MACE-MPA-0 (machine-learned potential) run on MgIn3Ga2O8 (#44) finished: B0 = 130 GPa
PET-OMAD-S (machine-learned potential) run on Ti3Mo2Ge3C8 (#156) finished: B0 = 177 GPa
DFT-HSE06 run on Ca3GeO5 (P-43m) finished: B0 = 103 GPa
Stillinger-Weber (force field) run on Cd6ZnS7 (R3m) finished: B0 = 66 GPa
PET-OMAD-S (machine-learned potential) run on LaPd4Ag2 (#139) finished: B0 = 120 GPa
DFT-PBEsol run on CsKRbIrH6 (#216) finished: B0 = 26 GPa
PET-MAD-S 1.6 (machine-learned potential) run on RuIrGa2 (#123) finished: B0 = 197 GPa
DFT-PBEsol run on Zn2SnSeS3 (#8) finished: B0 = 39 GPa
DFT-r2SCAN run on Sr3MgO (#221) finished: B0 = 34 GPa
rev-vdW-DF2 run on ordered Sr0.5Ca0.5N6 (#22) finished: B0 = 45 GPa
DFT-PBEsol run on KLiBeTe2 (P3m1) finished: B0 = 28 GPa
MACE-MPA-0 (machine-learned potential) run on Zr4AlC2Sb (#187) finished: B0 = 149 GPa
DFT-HSE06 run on PtPdPb (#12) finished: B0 = 128 GPa
DFT-PBEsol run on GaBiTe2 (#166) finished: B0 = 40 GPa
DFT-PBEsol run on AuIrTe2 (R-3m) finished: B0 = 89 GPa
DFT-PBEsol run on GaN (P63/mmc) finished: B0 = 220 GPa; vs measured: GaN (hexagonal): bulk modulus 210 GPa (derived from measured elastic constants, Brillouin scattering)